Simulation summary

| formula | space group | system | functional | nearest-neighbour V–O distance, charge state -1 [Å] | V off-site displacement, q = -1 [Å] | nearest-neighbour V–O distance, charge state -2 [Å] | V off-site displacement, q = -2 [Å] |
|---|---|---|---|---|---|---|---|
| YAG (yttrium aluminium garnet) | Ia-3d, cubic | vanadium at the Y position | DD-RSH-CAM | 2.17 | 0.44 | 2.18 | 0.10 |